First-principles data

| formula | system | functional | remark | ⁷¹Ga quadrupolar coupling constant C_Q [MHz] | electric-field-gradient (EFG) asymmetry η |
|---|---|---|---|---|---|
| amorphous InGaZnO4 (cooled at 270 K/ps) | Ga atom (neighbours O at 1.83, 1.86, 1.88 and 1.95 Å; nearest metal Ga at 2.96 Å; 2.15 Å from the defect) at an O vacancy (charge +2; the missing O was bonded to 1 In, 2 Ga and 1 Zn; nearest metals Ga at 2.1 Å, In at 2.2 Å, Ga at 2.3 Å, Zn at 2.4 Å and Ga at 3.6 Å) | r2SCAN meta-GGA | such values missed their lab check; a learned potential made the glass | 47.6 | 0.30 |